Computed values

MS1 gives tetragonal O5TaV(100) (P4/n) (13.6 Å thick) a calculated energy band gap of 2.08 eV. HSE12s predicts that the (100) surface of Zr2InAl (I-4m2) (8.3 Å film) has a calculated energy band gap of 0.00 eV. r2SCAN meta-GGA gives a (101) slab of CoNb2 (around 10 angstroms thick, outermost cobalt swapped out for iron) a calculated energy band gap of 0.00 eV. HSE06 hybrid DFT predicts that Sr6ZnBi2 (P-62m) has a calculated energy band gap of 0.00 eV. BEEF-vdW gives orthorhombic CaSc2O4 (calcium scandate) (Cmcm) a calculated energy band gap of 2.93 eV. PBEsol+D3(BJ) predicts that monoclinic AgCdInSe3(010) (Cm) (10.7 Å thick) has a calculated energy band gap of 0.88 eV. r2SCAN meta-GGA gives a (010) slab of CrRh2 (film thickness ca. 14 Å, Miller–Bravais indices {10-10} in the hexagonal parent, Ir substitution at the outermost Rh positions) a calculated energy band gap of 0.00 eV. DFT-LDA predicts that Rb4OBr2 (I4/mmm) has a calculated energy band gap of 0.42 eV.